Calculated properties

Y4Si5Ge (space group C2/m, #12), +1% [001] uniaxial strain, lateral dimensions fixed / MACE-MPA-0 (machine-learned potential) / strain energy: 0.840 meV/atom / axial stress under uniaxial loading (tensile positive): 1.300 GPa
LaSH (space group P-6m2), at 12 GPa / r²SCAN / electron band mass: 0.37 m₀
KRb3Li4Te4 (space group I4mm), -1.5% biaxial strain in the (001) plane, other dimensions held / HSE / electron band mass: 0.25 m₀
Cd3ZnSe4 (space group P-43m, #215), in the unit cell of Cd3ZnS4 / GGA-PBEsol (remark: without LO-TO splitting) / highest Γ-point phonon frequency: 259 cm^-1